O9 Pb3 Ti2 Zr1 (space group Pm, #6) was studied in SevenNet-l3i5 (machine-learned potential), where its Hill-averaged shear modulus GH equals 26.12 GPa, its Young's modulus (Voigt–Reuss–Hill average) equals 67.39 GPa, its Poisson's ratio (Voigt–Reuss–Hill average) equals 0.290, its longitudinal acoustic velocity (polycrystalline average) equals 3.488 km s⁻¹, its polycrystalline transverse sound velocity equals 1.897 km s⁻¹ and its elastic Debye temperature θD equals 258.2 K.
Al4 Ga1 P5 (space group R3m, #160) was studied in PET-OMat-S+D3(BJ) (machine-learned potential), where its Hill-averaged shear modulus GH equals 48.27 GPa, its Young's modulus (Voigt–Reuss–Hill average) equals 122.2 GPa, its second-order elastic constant C11 equals 160.5 GPa, its second-order elastic constant C12 equals 55.21 GPa, its second-order elastic constant C13 equals 44.62 GPa and its second-order elastic constant C33 equals 170.4 GPa.
Ag1 Bi2 Cu1 Ni4 (space group Pm, #6) was studied in PET-OMat-S (machine-learned potential) (remark: doubtful: it relaxed to a cell whose proportions differ from the given one's by over 8%), where its Hill-averaged shear modulus GH equals 18.47 GPa and its Young's modulus (Voigt–Reuss–Hill average) equals 51.73 GPa.
Ge1 Si7 W4 (space group Amm2, #38) was studied in MACE-MPA-0 (machine-learned potential), where its Hill-averaged shear modulus GH equals 191.4 GPa, its Young's modulus (Voigt–Reuss–Hill average) equals 471.9 GPa, its Poisson's ratio (Voigt–Reuss–Hill average) equals 0.232, its longitudinal acoustic velocity (polycrystalline average) equals 7.358 km s⁻¹, its polycrystalline transverse sound velocity equals 4.345 km s⁻¹ and its elastic Debye temperature θD equals 598.8 K.